{"formula": "6R-TaSe2", "sg": "R3m", "case": "Br substituting for Se (site 1 of 4), 1 in 16", "xc": "r2SCAN+D3(BJ)", "substitution energy [eV]": -0.2}
{"formula": "NiCu8Al3", "sg": "C2", "case": "Au substituting for Cu (site 5 of 5), 1 in 32", "xc": "HSE06 hybrid DFT", "remark": "doubtful: it includes the strain energy of another functional's geometry", "substitution energy [eV]": -0.2}
{"formula": "rock-salt titanium monocarbide", "sg": "Fm-3m", "case": "Ge-for-Ti substitution, 1 in 16", "xc": "DFT (PBEsol)", "substitution energy [eV]": 5.9}
{"formula": "Sr5BiAs2", "sg": "Fmmm", "case": "Ni-for-As substitution, 1 in 8", "xc": "r2SCAN+rVV10", "remark": "doubtful: it includes the strain energy of another functional's geometry", "substitution energy [eV]": 3.4}
{"formula": "Zr6PdSn2", "sg": "P31m", "case": "Sb-for-Sn substitution, 1 in 6", "xc": "DFT (PBEsol)", "substitution energy [eV]": -0.6}
{"formula": "Sn3Pt2S8Se2", "sg": "P3m1", "case": "Sb-for-S substitution (site 5 of 8), 1 in 24", "xc": "rVV10", "substitution energy [eV]": 0.6}
{"formula": "fluorite-type platinum dialuminide", "sg": "Fm-3m", "case": "Fe-for-Pt substitution, 1 in 16", "xc": "HSE06 hybrid DFT", "substitution energy [eV]": 3.5}
{"formula": "luzonite Cu3AsS4", "case": "Al-for-Cu substitution (site 1 of 2), 1 in 12", "xc": "HSE06 hybrid DFT", "substitution energy [eV]": -0.6}
{"formula": "SrMg4La5", "sg": "P4/mmm", "case": "Y-for-La substitution (8-fold site), 1 in 20", "xc": "r2SCAN meta-GGA", "substitution energy [eV]": 0.0}
{"formula": "CaRh6Ge3Sb", "sg": "P-6m2", "case": "Sn substituting for Ge, 1 in 9", "xc": "HSE06 hybrid DFT", "substitution energy [eV]": 0.5}
{"formula": "Ti2RuNiGe2", "sg": "Pmn21", "case": "In-for-Ge substitution (next to 1 Ni, 3 Ru and 5 Ti), 1 in 8", "xc": "OFR2", "remark": "doubtful: it includes the strain energy of another functional's geometry", "substitution energy [eV]": 2.1}
{"formula": "Sc2BiSe", "sg": "R-3m", "case": "Ta substituting for Sc, 1 in 14", "xc": "DFT (PBEsol)", "substitution energy [eV]": 3.0}
{"formula": "Ti3GaN2", "sg": "P63/mmc", "case": "C-for-N substitution, 1 in 16", "xc": "DFT (PBEsol)", "substitution energy [eV]": 1.7}
{"formula": "CdGePAs", "sg": "C2", "case": "Sb-for-Ge substitution, 1 in 10", "xc": "r2SCAN meta-GGA", "remark": "doubtful", "substitution energy [eV]": 1.3}
{"formula": "C15 TiCo2", "sg": "Fd-3m", "case": "Y substituting for Ti, 1 in 8", "xc": "r2SCAN meta-GGA", "substitution energy [eV]": 0.9}
{"formula": "Nb2C", "sg": "Pnma", "case": "W substituting for Nb (site 2 of 2), 1 in 16", "xc": "MACE-MPA-0 (machine-learned potential)", "substitution energy [eV]": 0.6}
{"formula": "Ni8In2P", "sg": "P4/mmm", "case": "Se substituting for P, 1 in 4", "xc": "HSE06 hybrid DFT", "substitution energy [eV]": 1.5}
{"formula": "ordered Hf1.5Zr0.5Co", "sg": "Pmc21", "case": "Rh-for-Co substitution (next to 5 Hf and 2 Zr), 1 in 8", "xc": "PET-OMat-S (machine-learned potential)", "substitution energy [eV]": -0.8}
{"formula": "Pd4Zn2SnGe", "sg": "P4/mmm", "case": "Li substituting for Zn (8-fold site), 1 in 8", "xc": "PET-OMat-S (machine-learned potential)", "substitution energy [eV]": -0.7}
{"formula": "RbK2I3", "sg": "Immm", "case": "Sr substituting for K, 1 in 10", "xc": "r2SCAN meta-GGA", "substitution energy [eV]": 1.4}
{"formula": "H2InAsO5", "sg": "P-1", "case": "Cd substituting for In, 1 in 4", "xc": "DFT-LDA", "remark": "doubtful: it includes the strain energy of another functional's geometry", "substitution energy [eV]": 3.4}
{"formula": "ordered Sn0.75Ge0.25Se", "sg": "Pm", "case": "Te-for-Se substitution (site 1 of 4), 1 in 16", "xc": "r2SCAN+SOC", "remark": "doubtful: it includes the strain energy of another functional's geometry", "substitution energy [eV]": 0.4}
{"formula": "Hf2TiSe4Te2", "sg": "C2/m", "case": "Y-for-Hf substitution, 1 in 6", "xc": "rVV10", "substitution energy [eV]": -0.6}
{"formula": "SrCr2P2", "sg": "I4/mmm", "case": "La-for-Sr substitution, 1 in 5", "xc": "DFT (PBEsol)", "substitution energy [eV]": -0.8}